Computed values

Q: What does WC give for Zr<sub>2</sub>AlC MAX phase [P6<sub>3</sub>/mmc, hexagonal]?
A: The calculated band-gap energy is 0.00 eV.